DFT results

crystal & symmetry & case & functional & remark & result & observed \\
\hline
Hf3TiMo8 & P-4m2 & - & DFT-LDA & - & density of states within about 0.4 eV of the Fermi energy 0.639 states/eV per atom & - \\
trigonal Al$_6$PdGe$_2$ & P31m & neutral aluminum vacancy (V$_\text{Al}$) (12-fold site), 27-atom host supercell & MN15-L & - & density of states within about 0.4 eV of the Fermi energy 0.250 states/eV per atom & - \\
tetragonal GaMnGe & P4/nmm & zinc at the manganese position (Zn$_\text{Mn}$), 1 out of 8 & HSE06 hybrid DFT & - & density of states within about 0.4 eV of the Fermi energy 0.288 states/eV per atom; spin polarisation near the Fermi level -3.98 %; net spin magnetisation per cell 27.11 Bohr magnetons; largest single-site spin moment (m$_{max}$) 4.130 Bohr magnetons & - \\
cubic perovskite NbBaO$_3$ & Pm$\bar{3}$m & - & WC & - & density of states within about 0.4 eV of the Fermi energy 0.246 states/eV per atom & - \\
tetragonal Cr$_2$NiO$_4$ & - & iron at the nickel position (Fe$_\text{Ni}$), 1 out of 4 & BEEF-vdW & - & density of states within about 0.4 eV of the Fermi energy 0.798 states/eV per atom; spin polarisation near the Fermi level 4.73 %; net spin magnetisation per cell 28.71 Bohr magnetons; largest single-site spin moment (m$_{max}$) 3.678 Bohr magnetons & - \\
triclinic Si$_7$C$_3$Ge$_4$ & P1 & bismuth at the silicon position (Bi$_\text{Si}$) (site 6 of 7), 1 out of 14 & r2SCAN meta-GGA & - & density of states within about 0.4 eV of the Fermi energy 0.101 states/eV per atom & - \\
tetragonal Ni$_{14}$FeMo & P4/mmm & neutral iron on the nickel site (Fe$_\text{Ni}$) (site 4 of 5), 32-atom host supercell & DFT (PBEsol) & - & density of states within about 0.4 eV of the Fermi energy 1.378 states/eV per atom; spin polarisation near the Fermi level -33.47 %; net spin magnetisation per cell 17.69 Bohr magnetons; largest single-site spin moment (m$_{max}$) 2.808 Bohr magnetons & - \\
GeBi2Se4 & R-3m & neutral Se-on-Bi antisite, under +0.8% of biaxial strain in the (0001) plane (on the ordered crystal's own axes), 28-atom cell & BLYP & - & density of states within about 0.4 eV of the Fermi energy 0.429 states/eV per atom & - \\
rhombohedral Sn$_2$AgTeSe$_3$ & R$\bar{3}$m & neutral silver vacancy (V$_\text{Ag}$), 28-atom host supercell & DFT (PBEsol) & - & density of states within about 0.4 eV of the Fermi energy 0.365 states/eV per atom & - \\
beta1-AlCu$_3$ & Fm$\bar{3}$m & - & r2SCAN+SOC & - & density of states within about 0.4 eV of the Fermi energy 0.257 states/eV per atom & - \\
monoclinic AlCu$_{12}$PtCo$_2$ & C2/m & - & r2SCAN meta-GGA & - & density of states within about 0.4 eV of the Fermi energy 0.350 states/eV per atom; spin polarisation near the Fermi level -16.08 %; largest single-site spin moment (m$_{max}$) 1.919 Bohr magnetons & - \\
Sn2Ge4Te7 & R-3m & In substituting for Ge (site 2 of 2), 1 in 16 & DFT-LDA & - & density of states within about 0.4 eV of the Fermi energy 0.432 states/eV per atom & - \\
triclinic Sn$_3$Te$_2$S$_2$ & P$\bar{1}$ & - & DFT (PBEsol) & - & density of states within about 0.4 eV of the Fermi energy 0.375 states/eV per atom & - \\
rhombohedral NiAg$_2$O$_2$ & R$\bar{3}$m & nitrogen at the oxygen position (N$_\text{O}$), 7.14% N-doped & WC & - & density of states within about 0.4 eV of the Fermi energy 0.459 states/eV per atom; largest single-site spin moment (m$_{max}$) 0.399 Bohr magnetons & - \\
tetragonal AgTi$_3$ & P4/nmm & lithium at the silver position (Li$_\text{Ag}$), 1 out of 8 & r2SCAN+SOC & - & density of states within about 0.4 eV of the Fermi energy 1.102 states/eV per atom & - \\
cubic ZrHf$_3$O & Pm$\bar{3}$m & nitrogen at the oxygen position (N$_\text{O}$), 1 out of 8 & HSE06 hybrid DFT & - & density of states within about 0.4 eV of the Fermi energy 0.559 states/eV per atom & - \\
monoclinic LaCaN$_4$ & C2 & neutral lanthanum vacancy (V$_\text{La}$), 24-atom host supercell & DFT-LDA & - & density of states within about 0.4 eV of the Fermi energy 0.421 states/eV per atom & - \\
trigonal ordered CaAuAs$_{0.5}$Sb$_{0.5}$ & P3m1 & neutral calcium vacancy (V$_\text{Ca}$) (site 1 of 2), 24-atom host supercell & DFT (PBEsol) & - & density of states within about 0.4 eV of the Fermi energy 0.235 states/eV per atom & - \\
orthorhombic Al$_7$CuNiPt$_3$ & Amm2 & neutral aluminum vacancy (V$_\text{Al}$) (site 4 of 5), 24-atom host supercell & DFT (PBEsol) & - & density of states within about 0.4 eV of the Fermi energy 0.431 states/eV per atom & - \\
tetragonal CoTe & P4/nmm & chlorine at the tellurium position (Cl$_\text{Te}$), 1 out of 16 & HSE12s & doubtful: the cells may be in different spin or electronic states, so their differences needn't come from the stated change & density of states within about 0.4 eV of the Fermi energy 0.493 states/eV per atom & - \\
tetragonal In$_3$RhMg$_{12}$ & P4/mmm & neutral magnesium vacancy (V$_\text{Mg}$) (site 4 of 5), 32-atom host supercell & r2SCAN meta-GGA & - & density of states within about 0.4 eV of the Fermi energy 0.413 states/eV per atom & - \\
cubic Cr$_4$GeSe$_8$ & F$\bar{4}$3m & neutral native selenium interstitial (Se$_\text{i}$), 26-atom host supercell & DFT (PBEsol) & - & density of states within about 0.4 eV of the Fermi energy 0.343 states/eV per atom; spin polarisation near the Fermi level 50.46 %; net spin magnetisation per cell 21.15 Bohr magnetons; largest single-site spin moment (m$_{max}$) 2.766 Bohr magnetons & - \\
cubic Rh & Fm$\bar{3}$m & vanadium on a lattice site, 12.5% V-doped & vdW-DF3-opt2 & - & density of states within about 0.4 eV of the Fermi energy 1.103 states/eV per atom & - \\
La2Al2Ge & Cmcm & neutral Al vacancy (next to 1 Al and 2 Ge), 30-atom cell & DFT-LDA & - & density of states within about 0.4 eV of the Fermi energy 0.709 states/eV per atom & - \\
tetragonal In$_2$Cu$_2$NiRhZr$_2$ & P$\bar{4}$m2 & - & AM05 & - & density of states within about 0.4 eV of the Fermi energy 0.582 states/eV per atom & - \\
L10 AlMn & - & niobium at the aluminum position (Nb$_\text{Al}$), 25% Nb-doped & HISS & - & density of states within about 0.4 eV of the Fermi energy 0.378 states/eV per atom; spin polarisation near the Fermi level 1.71 %; net spin magnetisation per cell 13.37 Bohr magnetons; largest single-site spin moment (m$_{max}$) 4.112 Bohr magnetons & - \\
FeGe2 & I4/mcm & - & MGGAC & - & density of states within about 0.4 eV of the Fermi energy 0.367 states/eV per atom; spin polarisation near the Fermi level -5.93 %; largest single-site spin moment (m$_{max}$) 1.829 Bohr magnetons & ordered moment = 1 μB (for Fe, 4.2 K, approximate) \\
hexagonal NiTaGe & P$\bar{6}$2m & neutral nickel on the tantalum site (Ni$_\text{Ta}$), 27-atom host supercell & DFT-LDA & - & density of states within about 0.4 eV of the Fermi energy 0.680 states/eV per atom & - \\
tetragonal Ga$_2$Co$_2$Sr & I4/mmm & neutral gallium vacancy (V$_\text{Ga}$), 25-atom host supercell & DFT (PBEsol) & - & density of states within about 0.4 eV of the Fermi energy 0.793 states/eV per atom; spin polarisation near the Fermi level -17.38 %; net spin magnetisation per cell 2.178 Bohr magnetons; largest single-site spin moment (m$_{max}$) 0.829 Bohr magnetons & - \\
tetragonal MnInCu$_2$Se$_4$ & I$\bar{4}$2m & titanium at the manganese position (Ti$_\text{Mn}$), 1 out of 4 & DFT (PBEsol) & - & density of states within about 0.4 eV of the Fermi energy 0.296 states/eV per atom; spin polarisation near the Fermi level 65.38 %; net spin magnetisation per cell 12.87 Bohr magnetons; largest single-site spin moment (m$_{max}$) 3.917 Bohr magnetons & - \\
tetragonal GaPt$_7$Ca$_2$Si$_3$ & I$\bar{4}$m2 & - & DFT (PBEsol) & - & density of states within about 0.4 eV of the Fermi energy 0.280 states/eV per atom & - \\
YRh4B4 & P42/nmc & Al substituting for B, 1 in 16 & rev-vdW-DF2 & - & density of states within about 0.4 eV of the Fermi energy 0.406 states/eV per atom & - \\